| Crystal | Symmetry | Theory | Magnetization M [μB/atom] |
|---|---|---|---|
| VCrB4 | Pmma, #51 | rVV10+SOC | 0.2 |
| CsRbRuCl4Br2 | I-4m2, #119 | DFT (LDA) | 0.2 |
| BaFe2Sb4O14 | C2/c, #15 | DFT-PBEsol | 0.4 |
| FeCo4Ga3 | Pmmm, #47 | DFT-PBEsol | 0.6 |